crystal	symmetry	case	theory	remark	result
gaseous W(CO)4(PF3)	-	name: tetracarbonyl(trifluorophosphine)tungsten	ωB97M-V//ωB97X-D3(BJ)	not checked against measurements; far from the other functionals	vertical IP 8.23 eV; IE_ad 7.97 eV
bare W(110)	-	(cyclopentadienyl)tris(dimethylamido)hafnium adsorbed on a full inhibitor layer of butanethiol (bound by BuSH → C4H9* + S* + ½ H2; 2.7 per nm²), less one molecule per cell,, 1.48 nm² cell	r2SCAN+rVV10	not checked against measurements	molecular adsorption energy (negative if bound) -1.31 eV
one Cl atom on free-standing pristine monolayer 1H-WS2	-	-	transition-state theory on rev-vdW-DF2 on r2SCAN+rVV10 geometries	not checked against measurements; the atom probably desorbs more easily than it passes; rough, by a factor of ten or more; no tunnelling	log₁₀ of the rate in s⁻¹ of crossing the membrane's permeation barrier from the landing site (T = 25 °C) -127.9; log₁₀ of the rate in s⁻¹ of crossing the membrane's permeation barrier from the landing site (T = 400 °C) -50.7
near-interface Si dangling bond backed by three Si, Al2O3 on Si(001)	-	0.9 Å into the Si from interface 1, the upper (001) face of Si against Al2O3, total charge 0, reaction: Si• + HF → Si-F + H	RPBE	one path at one site in one model; the start was held apart, and is no minimum; the released atom ends up bonded, not free; the path dips below its start; not checked against measurements	energy of the initial state with respect to the neutral dangling bond plus free HF 0.22 eV
bilayer of a-Hf0.5Zr0.5O2 on top of a-SiO2	-	mean line of the regular O atoms inside the amorphous Hf0.5Zr0.5O2 in a stack	PBEsol on HSE06 geometries	one small model of the interface	site-to-site standard deviation of the initial-state O 1s binding energy shift 0.25 eV
monoclinic Cu1 Zr2	C2/m	relaxed using the r2SCAN functional, b the shortest axis and a the longest	r2SCAN + spin-orbit coupling	-	vF (Fermi-surface average) 2.85 ×10⁵ m/s
SiC on Ni-terminated δ-Ni2Si(100), indexed with b < a < c	-	-	rev-vdW-DF2	the surface itself rearranges	net QTAIM charge on the adsorbate -0.67 e; work function shift on adsorption at 1 adsorbate per 1.05 nm² 0.05 eV; highest-frequency harmonic mode of the adsorbate 625 1/cm
ionizing collision of an electron with a free CrCl molecule yielding Cr + Cl⁺ + 2e	-	-	CCSD(T)//ωB97X-D3(BJ)	not checked against measurements	thermodynamic threshold energy at 0 K 16.78 eV
amorphous In-Ga-Zn oxide (In:Ga:Zn = 1:3:2)	-	O atom (bonded to 2 Ga and 2 Zn at 1.91 to 2.17 Å), defect-free, quenched sample 3	r2SCAN meta-GGA	such values missed their lab check; a learned potential made the glass; the sign means little, as η is near 1	C_Q (e²qQ/h) of ¹⁷O 2.97 MHz; electric-field-gradient (EFG) asymmetry η 0.96
polar orthorhombic (Pca21) ZrO2 with Al on 6.25% of the cation sites and compensating vacancies on 1.56% of the O sites	-	stress-free, one quasi-random Zr30Al2O63 cell, single domain, axis 1 the long one and 3 along the polarization as counted from fluorite	HSE06 hybrid DFT	not checked against measurements	C11 293 GPa; C22 392 GPa; C33 401 GPa; C23 134 GPa; C13 88 GPa; C12 117 GPa
clean (010)-oriented NiSi surface (Pnma convention, b shorter than a and c)	-	O atom (bonded to C, and to Si of the surface) of intact adsorbed HCOOH, surface concentration Γ = 0.89 nm⁻²	r2SCAN ΔSCF on r2SCAN+rVV10 geometries	not checked against measurements; the thin slab distorts; the surface is metastable, as it has a lower form	O 1s core-level shift (CLS) from O bound to C in gas-phase HCOOH after conversion to the vacuum scale by adding the adsorbate-free surface's work function -2.48 eV; initial-state term of ΔEB(O 1s) relative to O attached to C in HCOOH gas, after adding the work function Φ of the adsorbate-free surface 0.96 eV; O 1s core-level shift minus its initial-state part, both relative to O bonded to C in gas-phase HCOOH and with the adsorbate-free surface work function added -3.44 eV
SiGe (F-43m) with Ga on 3.7% of the Ge sites (8.7×10²⁰ cm⁻³)	-	ordered alloy, periodic array of neutral dopants, at the undoped r2SCAN lattice, no spin-orbit coupling	r2SCAN meta-GGA	the same calculation in HSE06 missed its lab check	hole optical mass 0.325 m_0; unscreened Drude plasma energy 1.92 eV
a-InGaZnO (In:Ga:Zn = 1:1:4)	-	O atom (bonded to 1 Ga and 3 Zn; to 1 Ga and 2 Zn without the defect; 2.41 Å from the defect) at an O vacancy holding one H (charge -1; as H on metal; the missing O was bonded to 1 Ga and 2 Zn; nearest metals Zn at 1.6 Å, Zn at 1.7 Å, Zn at 2.1 Å, Zn at 2.2 Å and Zn at 3.3 Å)	HSE06 on r2SCAN geometries	such values missed their lab check; a learned potential made the glass; it may ionize in a larger cell; metals trap two of the electrons, and in HSE06 such forms are almost never as stable as charge +1; includes a lasting rearrangement of the glass	C_Q (e²qQ/h) of ¹⁷O 2.14 MHz
hydroxylated α-Al2O3(0001), with 15.3 bridging OH per nm²	-	Cl atom (in Cl2P; bonded to P; accepting an H bond from O; one of 2 alike) of reacted PCl3 (split into Cl2P (on O) and HCl (with H from the slab, with no bond to the surface)), coverage 0.73 per nm²	PBEsol ΔSCF on r2SCAN+rVV10 geometries	its lab check passed, but had no case like this; other products may be lower	Cl 2p3/2 XPS binding energy referred to the vacuum level of the surface before adsorption and calibrated to a single measured peak 203.58 eV
(101) surface of α-cristobalite SiO2 with 4.9 Q³ silanols/nm²	-	band of the skeletal bend at CH bonded to two C and Hf (mixed with the bend of CH bonded to two C and Hf; skeletal bend at Hf bonded to five C, two N and O; the higher in wavenumber of 2 such; 2 modes per cell) at the reacting site after the step O-H* + HfCp(NMe2)3 → O-Hf(C5H5)(NMe2)2* + HNMe2, cell area 1.6 nm²	DFT (PBEsol)	not checked against measurements; the product may have lower forms; rough, from few k-points	total in-plane IR intensity per cell (both components added) 4.2 km/mol
gas-phase reaction InCl2(StBu) → InCl2(SH) + Me2C=CH2	-	-	ωB97M(2)//PBE0-D3(BJ)	not checked against measurements	one-step enthalpic barrier at 298 K 209.0 kJ/mol